{"formula": "Cs₂I₆Se", "sg": "Fm3̄m, #225", "xc": "r²SCAN+rVV10", "V/N [Å³ per atom]": 41.7}
{"formula": "CuGaSe₃Zn", "sg": "Cm, #8", "xc": "r2SCAN", "electron m* (∥ b) [m_e]": 0.091, "effective electron mass at 2° to the c direction [m_e]": 0.11, "effective electron mass at 2° to the a* axis [m_e]": 0.12}
{"formula": "C₇H₇BrOS", "sg": "P2₁2₁2₁, #19", "xc": "r²SCAN+SOC", "spin splitting of the valence band [meV]": 4, "energy separation of the spin-split conduction bands [meV]": 0.00}
{"formula": "Ga₃LaRu", "sg": "Pm3̄m, #221", "xc": "r2SCAN", "unscreened Drude plasma energy [eV]": 2.97, "lowest plasmon frequency [eV]": 14.03, "solar absorptance αs (opaque) [%]": 45, "light transmittance τv of a 10 nm layer [%]": 21, "absorptive part ε2 of the interband dielectric function averaged from 800 to 2500 nm": 34}
{"formula": "Al₃CuLa₄", "sg": "P4/mmm, #123", "xc": "r2SCAN", "bulk modulus K [GPa]": 51}
{"formula": "Al₃BaSi", "sg": "I4mm, #107", "xc": "r2SCAN", "theoretical band gap [eV]": 0.00}
{"formula": "Ca₂Cu₂S₅Zr", "sg": "C2/m, #12", "xc": "r2SCAN", "abs(CQ) for Cu [MHz]": 11.0, "highest Cu NQR frequency [MHz]": 5.60, "zz component of the Zr electric-field-gradient tensor in its principal axis system [×10²¹ V/m²]": -6.67, "ηQ(Zr)": 0.28, "abs(CQ) for Zr [MHz]": 28.4, "highest Zr NQR frequency [MHz]": 8.39}
{"formula": "Ba5Zr2N6", "sg": "P-1", "xc": "r2SCAN", "r²SCAN bandgap excluding SOC [eV]": 1.90}
{"formula": "As₂CuO₈Pb₂", "sg": "C2/m, #12", "xc": "HSE06", "theoretical band gap [eV]": 3.86}
{"formula": "Sc4Mg2Zr", "sg": "Cmmm", "xc": "r2SCAN", "product of resistivity and electron mean free path along the least favourable axis [×10⁻¹⁶ Ω m²]": 58.7}
{"formula": "Sc3AuN", "sg": "R-3c", "xc": "r2SCAN", "g(EF) [per eV per atom]": 0.75}
{"formula": "IrNi₃", "sg": "Pmm2, #25", "xc": "r2SCAN", "product of resistivity and electron mean free path along the least favourable axis [×10⁻¹⁶ Ω m²]": 7.87, "spin polarization of the current [%]": 37}